DFT results

Calculations on PdSi(011) covered by Re(0001) with r²SCAN+rVV10 (remark: this method failed its lab check) yield a work of separation of 3.53 J/m2, a work of adhesion Wad (at most 2γ_metal) of 3.53 J/m2 and a Young–Dupré contact angle of 84 degrees.
With r²SCAN+rVV10, we obtain for a δ-Ni2Si(100)/cubic AlAs(100) junction (remark: this method failed a lab check: work of separation) a work of separation of 2.56 J/m2.
With r²SCAN+rVV10, we obtain for a trigonal Ta2C(0001)/kagome CoSn(0001) junction a work of separation of 5.31 J/m2, a shortest film–substrate distance of 2.55 Å and a work function difference (Ta2C minus CoSn) of 0.34 eV.
Calculations on a monoclinic MgWO4(010)/tetragonal SrMoO4(101) junction with r²SCAN+rVV10 yield a work of separation of 0.74 J/m2, a shortest film–substrate distance of 2.08 Å and an interface dipole of 1.06 eV.